DFT results

1. orthorhombic ordered Sn0.5Si0.5O2 (Cmmm, orthorhombic), strained +4.5% in shear between [010] and [100]: PBEsol mean electron effective mass 0.27 m_e